Computed values

W [Im-3m], +0.75% biaxial strain in the (110) plane by PW91 -> N(E) within ~0.2 eV of EF 0.471 states/eV per atom, average electron speed at the Fermi level 7.930 10⁵ m/s, strain-induced change in total energy 2.582 meV atom⁻¹, mean in-plane stress σ∥ (positive = tensile) 3.587 GPa
CoPd3Ge2Si2 [P4mm] by DFT-PBEsol -> N(E) within ~0.2 eV of EF 0.233 states/eV per atom